Ti3MoGa2 [P4/mmm], (110) surface, 6.8-Å-thick slab
functional: HSEsol
computed E_gap: 0.00 eV

HgIn2PbBr4 [C2/m]
functional: GW (G₀W₀@HSE06)
computed E_gap: 2.19 eV

Cu8In [I4/mmm], (100) surface, 15.5-Å-thick slab
functional: HSE06
computed E_gap: 0.00 eV

In2Ga2Se3Te [Pm], freestanding sheet, layer count 3
functional: HISS
computed E_gap: 1.65 eV

Mn3B4 [C2/m]
functional: HISS
computed E_gap: 0.00 eV
measured: Mn3B4 (Immm): band gap 0 eV (metallic, no gap)

Ba3TcO6 [C2/m]
functional: r²SCAN
computed E_gap: 0.00 eV

MnNi2 [I41/amd]
functional: HSEsol
computed E_gap: 0.00 eV

Mg4Pt2GaGe [P-6m2], (11-20) surface, 8.7-Å-thick slab
functional: HSE06
computed E_gap: 0.00 eV